Simulation summary

When LiMgRhCl6 (space group P2/c) (element: Li) is calculated with r2SCAN meta-GGA, the average Li binding energy is 4.73 eV/atom, the mean deinsertion voltage from the starting composition to the Li-free host is 4.73 V, the volume expansion on Li insertion, relative to the empty host is 6.7 %, the energy of the fully Li-extracted structure relative to competing phases is 100 meV/atom and the mean Li extraction potential from full to zero Li content is 4.73 V.
We ran r2SCAN+U on LiNi₄O₄F (space group P4/nmm, #129) (element: Li) and found that its average Li binding energy is 6.08 eV/atom, its mean deinsertion voltage from the starting composition to the Li-free host is 6.08 V, its volume expansion on Li insertion, relative to the empty host is 3.2 %, its energy of the fully Li-extracted structure relative to competing phases is 240 meV/atom and its mean Li extraction potential from full to zero Li content is 6.08 V.
We ran r2SCAN+U on LiCr₂AsO₆ (space group R3, #146) (element: Li) and found that its average Li binding energy is 4.46 eV/atom, its mean deinsertion voltage from the starting composition to the Li-free host is 4.46 V, its volume expansion on Li insertion, relative to the empty host is 1.7 %, its energy of the fully Li-extracted structure relative to competing phases is 132 meV/atom and its mean Li extraction potential from full to zero Li content is 4.46 V.
We ran PBE+U on Li₂Fe₂(PO₄)(P₂O₇) (space group Cm, #8) (element: Li) and found that its average Li binding energy is 4.03 eV/atom, its mean deinsertion voltage from the starting composition to the Li-free host is 4.03 V and its volume expansion on Li insertion, relative to the empty host is 2.1 %.
We ran r2SCAN meta-GGA on Li₃Co₂(PO₄)(P₂O₇) (space group P1, #1) (element: Li) and found that its average Li binding energy is 4.03 eV/atom, its mean deinsertion voltage from the starting composition to the Li-free host is 4.03 V, its volume expansion on Li insertion, relative to the empty host is 12.5 %, its energy of the fully Li-extracted structure relative to competing phases is 54 meV/atom and its gravimetric energy density as a cathode for Li-ion batteries is 795 Wh/kg.